1. Li2B12H12 (space group Fm-3): DFT-HSE06 calculated lowest direct bandgap 6.76 eV
2. SbAsTeSe2 (space group R3m): DFT-HSE06 calculated lowest direct bandgap 0.48 eV, calculated E_g^SOC 0.32 eV
3. LiHC2O2 (space group P21/c): DFT-HSE06 calculated lowest direct bandgap 4.81 eV
4. anti-Ruddlesden–Popper Ca4As2O (space group I4/mmm): DFT-HSE06 calculated lowest direct bandgap 2.20 eV
5. Na2Pb3S4 (space group C2/c): r2SCANh calculated lowest direct bandgap 2.34 eV, calculated E_g^SOC 1.90 eV, ρ 4.43 g/cm^3, energy relative to competing phases 63 meV atom⁻¹
6. BaAl2Te4 (space group P4/nbm): DFT-HSE06 calculated lowest direct bandgap 2.33 eV
7. AgBiBr4 (space group P2/m): DFT-HSE06 calculated lowest direct bandgap 2.48 eV
8. Na2O2 (space group P-62m): DFT-HSE06 calculated lowest direct bandgap 4.41 eV
9. MgCrO4 (space group C2/m): DFT-HSE06 calculated lowest direct bandgap 3.78 eV
10. stannite Cu2CdSiTe4 (space group I-42m): DFT-HSE06 calculated lowest direct bandgap 1.33 eV, calculated E_g^SOC 1.07 eV
11. Y2VO5 (space group Pnma): DFT-HSE06 calculated lowest direct bandgap 3.41 eV, ρ 4.87 g/cm^3, energy relative to competing phases -16 meV atom⁻¹
12. Ba2AgO2Cl (space group R-3m): DFT-HSE06 calculated lowest direct bandgap 4.06 eV
13. Mg3ZnS4 (space group P-43m): DFT-HSE06 calculated lowest direct bandgap 4.14 eV
14. BiMoO4 (space group Pna21): DFT-HSE06 calculated lowest direct bandgap 0.57 eV
15. Dy3NiGaSe7 (space group P63): DFT-HSE06 (remark: 4f levels left out) calculated lowest direct bandgap 2.28 eV
16. AcBi3S6 (space group P21/m): DFT-HSE06 calculated lowest direct bandgap 1.92 eV